Computed values

The band of the twist of CH2 bonded to C and N (3 modes per cell) at the reacting site after the step Si-H* + Hf(NEtMe)4 → Si-Hf(NEtMe)3* + HNEtMe on Si(111), with one H on each top Si atom (1.2 nm² cell) was studied in DFT (PBEsol) (remark: not checked against measurements; the product may have lower forms), where its IIR per cell (E ⊥ surface) equals 1.1 km/mol.

The band of the antisymmetric deformation of CH3 bonded to N (4 modes per cell) at the reacting site before the step O-H* + O-SiMe2(NMe2)* → (O)2SiMe2* + HNMe2 (earlier: SiMe2(NMe2)2 binds at O-H and loses NMe2 as HNMe2) on amorphous SiO2 surface carrying 4.1 × 10¹⁴ OH/cm² (1.5 nm² cell) was studied in DFT (PBEsol) (remark: not checked against measurements; one small patch, and a learned potential made the glass), where its IIR per cell (E ⊥ surface) equals 7.6 km/mol.